{"compound": "orthorhombic B4 Mg1 Y1(201)", "space_group": "Cmmm", "method": "DFT (r2SCAN)", "surface energy γ [J m⁻²]": 2.06}
{"compound": "wurtsalt ZnZrN2(10-11)", "space_group": "P3m1", "method": "DFT (r2SCAN)", "remark": "may be polar", "surface energy γ [J m⁻²]": 1.62}
{"compound": "hexagonal B1 Ir2(10-10)", "space_group": "P6_3/mmc", "method": "DFT (r2SCAN)", "surface energy γ [J m⁻²]": 2.13}
{"compound": "cubic Ba1 Ni2 P8(100)", "space_group": "Fm-3m", "system": "no spin", "method": "DFT (r2SCAN)", "remark": "perhaps lowered by a distortion", "surface energy γ [J m⁻²]": 0.28}
{"compound": "orthorhombic Co4 K1 Te4(11-2)", "space_group": "Amm2", "method": "DFT (r2SCAN)", "surface energy γ [J m⁻²]": 0.26}
{"compound": "Ca2Mo3O8", "space_group": "P63mc", "system": "(0001) surface", "method": "DFT (r2SCAN)", "remark": "may be polar", "surface energy γ [J m⁻²]": 1.08}
{"compound": "cubic Pt1 Zn4(321)", "space_group": "Im-3m", "method": "DFT (r2SCAN)", "surface energy γ [J m⁻²]": 1.15}
{"compound": "trigonal S1 Te4(10-10)", "space_group": "P3_221", "method": "r2SCAN+rVV10", "surface energy γ [J m⁻²]": 0.22}
{"compound": "orthorhombic vanadium monoxide(023)", "space_group": "Cmcm", "method": "DFT (r2SCAN)", "surface energy γ [J m⁻²]": 1.71}
{"compound": "tetragonal Be2 Ge1 N4 Zr1(001)", "space_group": "I-42m", "method": "DFT (r2SCAN)", "remark": "may be polar", "surface energy γ [J m⁻²]": 4.22}
{"compound": "orthorhombic Al2 Co1 Hf1(130)", "space_group": "Cmcm", "system": "no spin", "method": "DFT (r2SCAN)", "surface energy γ [J m⁻²]": 2.11}
{"compound": "cubic Hf2 Ni1(331)", "space_group": "Fd-3m", "system": "no spin", "method": "DFT (r2SCAN)", "surface energy γ [J m⁻²]": 2.11}